Simulation summary

* monoclinic ZrO2 (P21/c), Hf substitutional on Zr adjacent to an Y substitutional on Zr, net charge -1 e: r2SCAN meta-GGA (remark: such values missed their lab check) initial-state O 1s BE shift vs. pristine bulk (one atom at 3.0 Å from the defect center, lower-valued of 2 distinct environments there) -0.37 eV, initial-state chemical shift of the oxygen 1s binding energy, referenced to the perfect lattice, for the atom with the higher value of 2 distinct kinds lying 3.0 Å from the centre of the defect -0.18 eV, O 1s E_B(defective) − E_B(pristine) in the initial-state picture for an atom 3.3 Å from the defect centre -0.53 eV, O 1s E_B(defective) − E_B(pristine) in the initial-state picture for an atom 3.9 Å from the defect centre -0.20 eV, initial-state ΔE_B(O 1s) w.r.t. perfect crystal (avg. of 2 atoms at r = 4.0 Å from defect center, lower-valued of 2 site types at this r) -0.40 eV, initial-state chemical shift of the oxygen 1s binding energy, referenced to the perfect lattice, for the atom with the higher value of 2 distinct kinds lying 4.0 Å from the centre of the defect -0.14 eV